Within DFT-HSE06, the rhodium aluminum fluoride RhAlF6 [R-3] is found to have an effective mass of electrons of 2.73 m0.
Within DFT-r2SCAN, the gadolinium rubidium thallium sulfide Gd3RbTl2S6 [C2/m] (remark: doubtful) is found to have an effective mass of electrons of 0.74 m0.
Within DFT-PBEsol, the calcium tin lead telluride Ca3Sn2PbTe6 [C2/m] is found to have an effective mass of electrons of 0.11 m0.
Tl2PbGeBr6 [R3] was studied in DFT-PBEsol, where its effective mass of electrons equals 0.36 m0.